{"formula": "SrPd4Bi2", "sg": "P42/mnm", "case": "(001) surface, 10.9 Å film", "xc": "optB88-vdW", "electron work function [eV]": 4.01}
{"formula": "CdZn2STe2", "sg": "Imm2", "case": "(100) slab, 12.6 Å film", "xc": "MGGAC", "EA [eV]": 3.52}
{"formula": "Ti3As", "sg": "I-4", "case": "point defect Ge_As, 12.5% Ge", "xc": "MS-PBEl", "D(E) averaged from about 0.4 eV below to about 0.4 eV above E_F [states/eV per atom]": 0.840}
{"formula": "CuZn2Al", "sg": "I4/mmm", "case": "(100) surface, 5.6 Å film", "xc": "DFT-HSE06", "calculated bandgap energy [eV]": 0.00}
{"formula": "NbW3CN3", "sg": "P-6m2", "case": "point defect Ta_W, 1 in 9", "xc": "r²SCAN+rVV10", "D(E) averaged from about 0.4 eV below to about 0.4 eV above E_F [states/eV per atom]": 0.312}
{"formula": "Sr2TaO4", "sg": "I4/mmm", "xc": "DFT-r2SCAN", "D(E) averaged from about 0.2 eV below to about 0.2 eV above E_F [states/eV per atom]": 0.361}
{"formula": "Fe2CoSnN", "sg": "P4/mmm", "case": "neutral point defect Va_Co, 30-atom cell, from the pure elements", "xc": "DFT-r2SCAN", "energy of formation [eV]": -0.47}
{"formula": "CaNiGe", "sg": "P4/nmm", "case": "(100) slab, 8.3 Å film", "xc": "DFT-r2SCAN", "D(E) averaged from about 0.2 eV below to about 0.2 eV above E_F [states/eV per atom]": 0.668}